First-principles data

amorphous Al43Si38Zr10B9 oxynitride with 16% N; r2SCAN with HSE06's shift (remark: a learned potential made the glass); theoretical Tauc gap 4.95 eV; refractive index at 633 nm 1.728
Se0.83Sb0.17 glass; a learned potential; density 4.635 g/cm³; number density 32.37 atoms/nm³
silicon boron oxynitride glass (B/(Si+B) = 0.23, N/(N+O) = 0.45); DFT-r2SCAN (remark: a learned potential made the glass); static dielectric constant 5.83
Al0.5Ta0.37Si0.13O1.94 glass; DFT-HSE06 (remark: a learned potential made the glass); theoretical gap with tail states 4.87 eV
amorphous Zn61Ga26W13 oxide; r2SCAN with HSE06's shift (remark: a learned potential made the glass); refractive index at 633 nm 1.994
amorphous Si41C29N22B8 at 2.530 g/cm³; r2SCAN with HSE06's shift (remark: a learned potential made the glass; this method failed a lab check: refractive index); refractive index at 633 nm 2.534
amorphous Al53Si28Li11Sr8 oxide; DFT-r2SCAN (remark: a learned potential made the glass); static dielectric constant 7.03
amorphous Ta75Hf25 oxide; r2SCAN with HSE06's shift (remark: a learned potential made the glass); theoretical Tauc gap 4.75 eV; refractive index at 633 nm 2.106
Hf₀.₇₄La₀.₁₄Ti₀.₁₂Ox glass; DFT-r2SCAN (remark: a learned potential made the glass); static dielectric constant 20.9
hafnium zirconium oxynitride glass (Zr/(Hf+Zr) = 0.27, N/(N+O) = 0.09); DFT-r2SCAN (remark: a learned potential made the glass); static dielectric constant 21.1
silicon aluminum yttrium oxynitride glass (Al/(Si+Al+Y) = 0.35, Y/(Si+Al+Y) = 0.12, N/(N+O) = 0.25); DFT-r2SCAN (remark: a learned potential made the glass); static dielectric constant 8.31
La0.57Hf0.35Al0.08O1.68 glass; DFT-r2SCAN (remark: a learned potential made the glass); static dielectric constant 22.4
Si0.55Al0.28La0.17O1.78 glass; DFT-HSE06 (remark: a learned potential made the glass); theoretical gap with tail states 5.90 eV
La0.61Al0.39Ox glass; DFT-r2SCAN (remark: a learned potential made the glass); static dielectric constant 20.2
hafnium aluminum lanthanum silicon oxynitride glass (Al/(Hf+Al+La+Si) = 0.44, La/(Hf+Al+La+Si) = 0.05, Si/(Hf+Al+La+Si) = 0.05, N/(N+O) = 0.05); r2SCAN+rVV10 (remark: a learned potential made the glass); density 6.656 g/cm³; Young's modulus 139 GPa; mean coordination of the cations 5.50; mean bond length 2.014 Å; formation energy -3.37 eV/atom
InGaSnOx glass (In:Ga:Sn = 66:24:10); r2SCAN with HSE06's shift (remark: a learned potential made the glass); refractive index at 633 nm 2.093